Calculated properties

| formula | case | method | remark | magnitude of the in-plane cation off-centering relative to the anions at the slab center [Å] | absolute out-of-plane polar displacement of the cations with respect to the anions at mid-film [Å] |
|---|---|---|---|---|---|
| freestanding ZrO2 membrane with (100) faces and 7 cation layers, derived from the tetragonal P42/nmc polymorph | indexed on a 3.6 × 3.6 × 5.2 Å cell, bare | r²SCAN+rVV10 | not checked against measurements | 0.112 | 0.000 |
| a free-standing (100) film of 4 cation layers cut from antipolar orthorhombic (Pbca) HfO2 | indexed on a 10.0 × 5.2 × 5.0 Å cell, bare | r²SCAN+rVV10 | not checked against measurements; it may have no barrier to the lower form; only metastable | 0.024 | 0.000 |